{"formula": "HfNb₂Pt", "sg": "#131", "case": "on the lattice of TiNb2Pt", "xc": "PBEsol", "room-temperature resistivity [μΩ·cm]": 32.9}
{"formula": "hafnium ditelluride (HfTe₂)", "sg": "#12", "xc": "MS2", "D(E) averaged from about 0.4 eV below to about 0.4 eV above EF [states/eV per atom]": 0.258}
{"formula": "Sr₂CaPbTe₄", "sg": "#10", "case": "+1% uniaxial strain along [001]", "xc": "LDA", "average volume per atom [Å3/atom]": 33.5}
{"formula": "Zr2WMo3", "sg": "R-3m", "xc": "r2SCAN", "room-temperature resistivity [μΩ·cm]": 12.6}
{"formula": "CuAgPb2N2O2", "sg": "Pm", "xc": "PBEsol", "average volume per atom [Å3/atom]": 17.5}
{"formula": "Mn₂GaGe", "sg": "#225", "xc": "revTPSS", "average volume per atom [Å3/atom]": 12.2}
{"formula": "RbCuTe", "sg": "P-6m2", "xc": "PBEsol", "bulk modulus B [GPa]": 32}
{"formula": "Y4PSb3", "sg": "Cmmm", "case": "on the lattice of Sc4PSb3", "xc": "HSE06", "D(E) averaged from about 0.2 eV below to about 0.2 eV above EF [states/eV per atom]": 0.095}
{"formula": "VNi", "sg": "#65", "xc": "PBEsol", "average volume per atom [Å3/atom]": 11.6}
{"formula": "AcAg₂BS₄", "sg": "#23", "case": "-3.6% uniaxial strain along [100], other dimensions held", "xc": "r2SCAN", "lowest optical phonon frequency at Γ (imaginary shown as negative) [cm⁻¹]": 31.18}
{"formula": "In₂Ga₂S₃Se", "sg": "#160", "case": "+1% biaxial strain in the (0001) plane", "xc": "optB88-vdW", "average volume per atom [Å3/atom]": 26.0}
{"formula": "Sc₂Cu₂S₂TeSe", "sg": "#8", "xc": "N12", "remark": "doubtful: the gap is so narrow that the bands may be inverted", "hole effective mass (harmonic mean over directions) [m0]": 0.269}
{"formula": "Zr₆RhNi", "sg": "#200", "xc": "PBEsol", "remark": "without LO-TO splitting", "highest optical phonon frequency at Γ [cm⁻¹]": 245}
{"formula": "K₅H₄Cl", "sg": "#71", "xc": "SOGGA", "remark": "doubtful", "hole effective mass (harmonic mean over directions) [m0]": 2.149}
{"formula": "TiTa2CN2", "sg": "P-3m1", "xc": "PET-OMAD-S (machine-learned potential)", "remark": "without LO-TO splitting", "highest optical phonon frequency at Γ [cm⁻¹]": 692}
{"formula": "HfTiN2O", "sg": "I4mm", "case": "-1.6% biaxial strain in the (110) plane", "xc": "HSE06", "computed E_gap [eV]": 1.98}